Computed values

1. RaAg₂SiS₄ (No. 23), at the lattice parameters of RaAg₂SiSe₄: PBEsol harmonic average of the effective mass of holes over crystal directions 0.490 m_0
2. LaRuSbO6 (P312): PBE0 largest local magnetic moment (spin contribution) 1.577 Bohr magnetons
3. Hf3TiRh4As4 (Pm): PBEsol cell volume per atom 16 Å3/atom
4. Sc₂Fe₇ (No. 12): r²SCAN D(E) averaged from about 0.2 eV below to about 0.2 eV above E_F 0.604 states/eV per atom, spin polarization near the Fermi level -42.38 %, largest local magnetic moment (spin contribution) 2.579 Bohr magnetons
5. CoPtPdCu (No. 216): PBEsol (remark: without LO-TO splitting) ω_max(Γ) 214 cm⁻¹
6. Sr₃MgFe₂O₉ (No. 164), -4.5% biaxial strain parallel to (0001), zero out-of-plane strain: SOGGA11 harmonic average of the effective mass of holes over crystal directions 1.205 m_0, largest local magnetic moment (spin contribution) 2.105 Bohr magnetons
7. Xe (P63/mmc), at 4 GPa: DD-r²SCANH calculated E_gap 9.4 eV [lab value: Xe (fcc, Fm-3m) at ambient pressure: band gap 9.3 eV]
8. Cu₃AsSe₄ (No. 38): HSE06 D(E) averaged from about 0.4 eV below to about 0.4 eV above E_F 0.389 states/eV per atom